Compound, Space group, Functional, Remark, ΔE_mix vs. Cmmm Mg3CdF8 and Cmmm Mg3CdH8 [meV/atom]
orthorhombic Mg3CdH5F3, Amm2, DFT (PBE), doubtful: it includes the strain energy of another functional's geometry, -37.16